LaPd5P (P4/mmm, no. 123), substitutional Ba impurity at the La site, substitution level 1/4
functional: DFT-HSE06
ΔE_sub: 1.93 eV

La2CoRhO6 (R-3, no. 148)
functional: DFT-PBEsol
mean atomic volume: 11.8 Å³/atom